Simulation summary

| Formula | Space group | Theory | Heat of formation [eV/atom] |
|---|---|---|---|
| CeBC | P212121 | r2SCAN meta-GGA | -0.49 |
| Co2YSiC | Cmcm | r2SCAN meta-GGA | -0.56 |